First-principles data

According to DFT (PBEsol), a selenium substitutional on germanium (Se_Ge) in chalcopyrite-type ZnGeP₂ (25% Se-doped) has a calculated E_gap (HOMO-LUMO) of 0.000 eV. According to hybrid DFT (HSE06), monoclinic magnesium tin lead selenide MgSnPb₃Se₅ (space group No. 8) has a calculated energy gap of 0.78 eV. According to HISS, hexagonal Ba₂Zn₂SiSn (11-20) (space group No. 187) (thickness t = 6.7 Å) has an ionisation energy of 3.47 eV. According to DFT (PBEsol), hexagonal chromium gold gallium carbide Cr₄AuGaC₂ (11-20) (space group No. 187) (thickness t = 7.1 Å) has a WF of 4.34 eV. According to DFT (PBEsol), P substituting for N (6-fold site) in SrN (space group C2/m) (1 in 16) has a ΔE_sub of -0.10 eV. At the MS-B86bl level, a neutral missing iridium atom (V_Ir) (13-fold site) in tetragonal intermetallic TaIr₃Al₂ (space group No. 123) (simulation box of 24 atoms) shows a near-Fermi-level density of states (DOS, window half-width ≈ 0.4 eV) of 0.339 states/eV per atom. According to HISS, a thin (100)-oriented layer of intermetallic Co₃PtPd₂ (ca. 11 Å thick, in the ordered crystal's own setting) has a WF of 4.45 eV. According to hybrid DFT (HSE06), cubic osmium germanide OsGe (space group No. 198) has a cell parameter a of 4.887 Å, a D_calc of 14.96 g/cc, an average nearest-neighbor distance of 2.431 Å and a mean interatomic distance between germanium and its 4 nearest neighbouring atoms of 2.464 Å. According to DFT (LDA), Hf2Se3 (space group C2/c) has a near-Fermi-level density of states (DOS, window half-width ≈ 0.2 eV) of 0.450 states/eV per atom. According to hybrid DFT (HSE06), a niobium substitutional on silver (Nb_Ag) in orthorhombic AgAlO₂ (1 in every 8 substituted) (remark: doubtful: the moment doesn't fit the electron count, so bands are partly filled on this k-mesh) has a calculated largest energy gap near the Fermi level of 1.719 eV, a calculated E_gap (HOMO-LUMO) of 0.000 eV, a total spin moment ms of the cell of 2.5 μ_B and a largest single-site spin moment (m_max) of 1.494 μ_B. Experiment gives undoped AgAlO2 (orthorhombic β, Pna21) a band gap of 2.95 eV. At the hybrid DFT (HSE06) level, a tellurium substitutional on bromine (Te_Br) in rhombohedral Sr₂CuO₂Br (space group No. 166) (1 in every 4 substituted) shows a calculated largest energy gap near the Fermi level of 3.780 eV, a calculated E_gap (HOMO-LUMO) of 0.000 eV, a total spin moment ms of the cell of 1 μ_B and a largest single-site spin moment (m_max) of 0.462 μ_B. At the DFT (r2SCAN) level, tetragonal intermetallic RuRhCo (100) (space group No. 107) (thickness t = 9.2 Å) shows a calculated energy gap of 0.00 eV. According to HISS, a neutral aluminum antisite on the rhodium site (Al_Rh) (site 3 of 5) in tetragonal intermetallic Rh₁₄CuAl (space group No. 123) (simulation box of 32 atoms) has a near-Fermi-level density of states (DOS, window half-width ≈ 0.4 eV) of 0.635 states/eV per atom. At the DFT (PBEsol) level, rhombohedral silver copper fluoride AgCuF₆ (space group No. 148) shows a formation enthalpy of -1.18 eV atom⁻¹. According to hybrid DFT (HSE06), monoclinic Y₃Te₂S₂ (001) (space group No. 12) (thickness t = 21.5 Å) (remark: doubtful: it includes the strain energy of another functional's geometry) has a surface energy per unit area of 0.35 J/m^2. At the vdW-DF-cx level, a thin (100)-oriented layer of strontium sulfide SrS₃ (thickness ≈ 13 Å, Te substituted for the outermost S) shows a calculated energy gap of 1.18 eV.